Calculated properties

Ba4Ga2O7 (P21/c) | HSE06 | net magnetic moment μ 0.00 μ_B/atom
MgZn2-type Li₂Ca | vdW-DF-cx | net magnetic moment μ 0.00 μ_B/atom
rhombohedral TlGe₃SbTe₅ (R3m, No. 160) | r2SCAN+rVV10 | net magnetic moment μ 0.00 μ_B/atom
tetragonal cesium vanadium oxide Cs₂V₅O₁₃ (I4mm, No. 107) | r2SCAN | net magnetic moment μ 0.00 μ_B/atom
tetragonal CaHf₂Ir₃ intermetallic (P4/mmm, No. 123) | OFR2 | net magnetic moment μ 0.00 μ_B/atom
monoclinic niobium molybdenum carbide Nb₂Mo₂C₃ (C2/m, No. 12) | r2SCAN | net magnetic moment μ 0.00 μ_B/atom
monoclinic terbium magnesium titanium oxide Tb₂MgTiO₆ (P2₁/c, No. 14) | r2SCAN (remark: 4f moments left out) | net magnetic moment μ 0.00 μ_B/atom
Ba2CuScO4 (P4/mmm) | r2SCAN0 | net magnetic moment μ 0.00 μ_B/atom
Ta2O5 (C2) | r2SCAN | net magnetic moment μ 0.00 μ_B/atom
Ruddlesden-Popper Ca₃Ti₂O₇ | HSE06+D3 | net magnetic moment μ 0.00 μ_B/atom
rhombohedral LuCu₄Be intermetallic (R3m, No. 160) | r2SCAN | net magnetic moment μ 0.00 μ_B/atom
Tm2CdS4 (Fd-3m) | r2SCAN+D4 (remark: 4f moments left out) | net magnetic moment μ 0.00 μ_B/atom
tetragonal cesium niobium oxide CsNb₄O₆ (P4/mmm, No. 123) | r2SCAN | net magnetic moment μ 0.00 μ_B/atom
clinopyroxene CaMnSi₂O₆ | r2SCAN+U | net magnetic moment μ 0.00 μ_B/atom
tetragonal KNaGdNbO₅ (P4/nmm, No. 129) | r2SCAN (remark: the magnetic order is undecided) | net magnetic moment μ 0.78 μ_B/atom
CeThSi4 (I-4m2) | r2SCAN (remark: the magnetic order is undecided) | net magnetic moment μ 0.00 μ_B/atom
Sc2SbS (R-3m) | r2SCAN | net magnetic moment μ 0.00 μ_B/atom
GaAl7N8 (Cm) | r2SCAN | net magnetic moment μ 0.00 μ_B/atom
monoclinic calcium vanadium oxide CaV₃O₈ (P2₁/m, No. 11) | r2SCANh (remark: the magnetic order is undecided) | net magnetic moment μ 0.08 μ_B/atom
orthorhombic lanthanum aluminum carbide La₃AlC₃ (Pnma, No. 62) | r2SCAN | net magnetic moment μ 0.00 μ_B/atom
half-Heusler NbRuSb (F4̄3m, No. 216) | r2SCAN+rVV10 | net magnetic moment μ 0.00 μ_B/atom
cubic lithium cadmium germanide Li₂CdGe (Fm3̄m, No. 225) | r2SCAN+rVV10 | net magnetic moment μ 0.00 μ_B/atom
cubic niobium indium antimonide Nb₆InSb (Pm3̄, No. 200) | r2SCAN (remark: the magnetic order is undecided) | net magnetic moment μ 0.07 μ_B/atom
orthorhombic Y2TiO5 (Pnma) | r2SCAN+rVV10 | net magnetic moment μ 0.00 μ_B/atom
Sc2MgN (P63/mmc) | r2SCAN | net magnetic moment μ 0.00 μ_B/atom
Li2VF6 (P42/mnm) | r2SCAN+U (remark: the magnetic order is undecided) | net magnetic moment μ 0.11 μ_B/atom
PbFCl-type NdSeF | r2SCAN (remark: 4f moments left out) | net magnetic moment μ 0.00 μ_B/atom
tetragonal Hg₂GeSiAs₄ (I4̄, No. 82) | r2SCAN | net magnetic moment μ 0.00 μ_B/atom
Sn2P2Se6 (P21/c) | r2SCAN+rVV10 | net magnetic moment μ 0.00 μ_B/atom
rhombohedral As₈Te₃ (R3̄m, No. 166) | r2SCAN | net magnetic moment μ 0.00 μ_B/atom
orthorhombic ordered MgSe₀.₈S₀.₂ (Immm, No. 71) | HSE06 | net magnetic moment μ 0.00 μ_B/atom
cubic Mg₃SbN (Pm3̄m, No. 221) | HSE06 | net magnetic moment μ 0.00 μ_B/atom